{"compound": "Hf1 Si2 Ta3", "space_group": "Fmm2", "system": "neutral interstitial C, 36-atom host supercell", "method": "r2SCAN+SOC", "DOS within ~0.4 eV of EF [states/eV per atom]": 0.464}
{"compound": "Au1 Ca2 Ga4 Pd3", "space_group": "C222", "method": "OFR2", "DOS within ~0.4 eV of EF [states/eV per atom]": 0.497}
{"compound": "discandium carbide (Sc2C)", "space_group": "P-3m1", "system": "vanadium incorporated on the Sc sublattice, 1/18 substitution", "method": "HSEsol", "DOS within ~0.4 eV of EF [states/eV per atom]": 0.633}
{"compound": "L10 VIr", "system": "Sn incorporated on the Ir sublattice, 1/16 substitution", "method": "DFT-PBEsol", "DOS within ~0.4 eV of EF [states/eV per atom]": 0.948}
{"compound": "Cr3 V3 W2", "space_group": "R-3m", "method": "DFT-PBEsol", "DOS within ~0.4 eV of EF [states/eV per atom]": 0.779, "energy relative to the composition-weighted average of V3W5 and V3Cr5 in their Im-3m forms [meV/atom]": 45.89}
{"compound": "α-Ta2C", "space_group": "P-3m1", "system": "Ge substituting for Ta, 1 in 18", "method": "DFT (LDA)", "DOS within ~0.4 eV of EF [states/eV per atom]": 0.288}
{"compound": "Se8 Ta1 W3", "space_group": "Pmm2", "method": "r2SCAN+D3(BJ)", "DOS within ~0.4 eV of EF [states/eV per atom]": 0.265}
{"compound": "TaWSe4", "space_group": "Pmma", "method": "DFT-r2SCAN", "DOS within ~0.4 eV of EF [states/eV per atom]": 0.431}
{"compound": "La2 S2 Sc1 Te2", "space_group": "I4/mmm", "system": "neutral interstitial N, 35-atom host supercell", "method": "DFT-PBEsol", "DOS within ~0.4 eV of EF [states/eV per atom]": 0.399}
{"compound": "Au1 Pd1 S4 V2", "space_group": "P-3m1", "system": "In incorporated on the vanadium sublattice, 1/8 substitution", "method": "DFT (LDA)", "DOS within ~0.4 eV of EF [states/eV per atom]": 0.510, "spin polarization near EF [%]": -0.07, "net spin magnetization integrated over the cell [μ_B]": 1.881, "maximum local spin moment [μ_B]": 0.555}
{"compound": "Mg2 Pt3 Si1", "space_group": "R-3m", "method": "DFT (LDA)", "DOS within ~0.4 eV of EF [states/eV per atom]": 0.265}
{"compound": "La8IrRuZn6", "space_group": "Cmmm", "method": "DFT-PBEsol", "DOS within ~0.4 eV of EF [states/eV per atom]": 0.779, "energy relative to the composition-weighted average of La4RuZn3 and La4IrZn3 in their I4/mmm forms [meV/atom]": -0.412}
{"compound": "Zr6N", "space_group": "C2/m", "system": "P substituting for N, 1 in 4", "method": "HISS", "DOS within ~0.4 eV of EF [states/eV per atom]": 0.498}
{"compound": "C3 Ge7 Sn2", "space_group": "Cm", "method": "DFT-PBEsol", "remark": "doubtful: it relaxed to a cell whose proportions differ from the given one's by over 8%", "DOS within ~0.4 eV of EF [states/eV per atom]": 0.089}
{"compound": "In3 Sc2 Sr1", "space_group": "P4/mmm", "system": "Ag incorporated on the In sublattice (14-fold site), 1/12 substitution", "method": "DFT-r2SCAN", "DOS within ~0.4 eV of EF [states/eV per atom]": 0.633}
{"compound": "ruthenium monosulfide (RuS)", "system": "neutral Ru monovacancy in a sheet, 36-atom host supercell", "method": "DFT-PBEsol", "DOS within ~0.4 eV of EF [states/eV per atom]": 0.326}
{"compound": "Ir2 Mo1 Ta1", "space_group": "P4/mmm", "system": "neutral Ir monovacancy, 32-atom host supercell", "method": "DFT-PBEsol", "DOS within ~0.4 eV of EF [states/eV per atom]": 0.785}
{"compound": "TiCo7Al8", "space_group": "I4/mmm", "system": "close pair", "method": "DFT-r2SCAN", "DOS within ~0.4 eV of EF [states/eV per atom]": 0.565}
{"compound": "Al1 N3 Sc4", "space_group": "P6_3/mmc", "system": "Si incorporated on the Al sublattice, with 16.7% silicon", "method": "DFT-PBEsol", "DOS within ~0.4 eV of EF [states/eV per atom]": 0.264}
{"compound": "Pd2Au8Al", "space_group": "P-1", "system": "neutral Pd vacancy, 33-atom cell", "method": "DFT-PBEsol", "DOS within ~0.4 eV of EF [states/eV per atom]": 0.364}
{"compound": "Hf4 N8 Nb3 Ta1", "space_group": "Pm", "system": "Zr incorporated on the Hf sublattice (site 3 of 4), 1/8 substitution", "method": "SG4", "DOS within ~0.4 eV of EF [states/eV per atom]": 0.277}
{"compound": "Co2 Ga2 Sn1", "space_group": "P-3m1", "method": "OFR2", "DOS within ~0.4 eV of EF [states/eV per atom]": 0.741}
{"compound": "Au1 Sn3 Te4", "space_group": "R3m", "method": "AM05", "DOS within ~0.4 eV of EF [states/eV per atom]": 0.390}
{"compound": "CsCl-type MgTb", "system": "Mn incorporated on the Mg sublattice, with 12.5% manganese", "method": "DFT-r2SCAN", "DOS within ~0.4 eV of EF [states/eV per atom]": 2.139, "spin polarization near EF [%]": -58.44, "net spin magnetization integrated over the cell [μ_B]": 56.12, "maximum local spin moment [μ_B]": 6.128}
{"compound": "Al1 Hf1 Pd14", "space_group": "P4/mmm", "system": "neutral Pd monovacancy (site 5 of 5), 32-atom host supercell", "method": "DFT-r2SCAN", "DOS within ~0.4 eV of EF [states/eV per atom]": 0.871}
{"compound": "Nb1 Pt3", "space_group": "I4/mmm", "system": "neutral Pt monovacancy (site 1 of 2), 36-atom host supercell", "method": "DFT-PBEsol", "DOS within ~0.4 eV of EF [states/eV per atom]": 0.557}
{"compound": "BaSrPt4GeSb3", "space_group": "I212121", "method": "DFT-PBEsol", "DOS within ~0.4 eV of EF [states/eV per atom]": 0.482}
{"compound": "Ir1 Pt2 Rh1", "space_group": "F222", "method": "DFT-HSE06", "DOS within ~0.4 eV of EF [states/eV per atom]": 0.921, "energy relative to the composition-weighted average of RhPt3 and RhIr3 in their I4/mmm forms [meV/atom]": 28.84}
{"compound": "Ca3 Ge2 In4", "space_group": "P31m", "method": "DFT-PBEsol", "DOS within ~0.4 eV of EF [states/eV per atom]": 0.372}
{"compound": "N8 Ti1 Zr7", "space_group": "P4/mmm", "system": "Nb incorporated on the Zr sublattice (site 2 of 3), 1/14 substitution", "method": "DFT-HSE06", "DOS within ~0.4 eV of EF [states/eV per atom]": 0.276}
{"compound": "LaPd2SbP", "space_group": "Cmme", "system": "Ag substituting for Pd (5-fold site), 1 in 12", "method": "r2SCAN+SOC", "DOS within ~0.4 eV of EF [states/eV per atom]": 0.382}
{"compound": "Ca3LaTi4O12", "space_group": "Pm", "method": "SG4", "DOS within ~0.4 eV of EF [states/eV per atom]": 0.210}